DFT (r2SCAN) predicts that MoSeTe [P63mc] has an electron effective mass m* of 0.48 m₀.
PBE+D3(BJ) predicts that Bi4O4BrCl3 [I4mm] has an electron effective mass m* of 0.39 m₀.
DFT (PBEsol) gives orthorhombic ordered Ge0.5Si0.5O2 [#47] an electron effective mass m* of 0.33 m₀.
RPBE predicts that rhombohedral Zn3CdMg2O6 [#146] has an electron effective mass m* of 0.21 m₀.